Simulation summary

With BEEF-vdW on rev-vdW-DF2 geometries, we obtain for an ordered monolayer of the phosphonic acid C8H19O3P (R-PO(OH)2 → RPO3H* + ½ H2, R = octyl) on bare WC(0001), ending in W (3.9 molecules per nm², 2 per cell) (remark: this kind of calculation missed its lab check; such changes were mostly too negative) a work function change upon coating of -2.60 eV.
Calculations on a surface Zn atom (bonded to 2 O and F, and to Cl of the adsorbate; 1.2 Å below the adsorbate-free surface's top heavy atom) beside reacted SiMe3Cl (split into C3H9Si (on F) and Cl (on Zn)) on fluorinated wurtzite ZnO(10-10), with 11.9 F per nm² (coverage 0.75 per nm²) with PBEsol ΔSCF on r2SCAN+rVV10 geometries (remark: its lab check passed, but had no case like this; the surface is metastable, as it has a lower form; its calibration, in a metal, may not carry over; other products may be lower) yield a Zn 2p3/2 binding energy (referenced to the vacuum level of the adsorbate-free surface, calibrated to one measured line) of 1027.95 eV.